First-principles data

r²SCAN with semicore states gives an O atom (bonded to 1 In, 1 Ga and 2 Zn at 2.03 to 2.12 Å) in InGaZnO4 (amorphous) (defect-free, quenched sample 2) (remark: such values missed their lab check; a learned potential made the glass) a ¹⁷O NMR quadrupolar coupling parameter C_Q of -2.06 MHz.